crystal  method  remark  distance to the closest O atom at the transition state for the easiest surface hop [Å]  height h at the TS of the most favorable hop, above the top atom of the clean surface [Å]  q_Bader(TS), lowest-barrier hop [e]  magnitude of the adatom's Hirshfeld spin moment at the transition state of the lowest-barrier hop [Bohr magnetons]
single Cl adatom on bare rutile TiO2(110)  r²SCAN+rVV10  depends on the slab's thickness  2.35  0.95  -0.29  0.55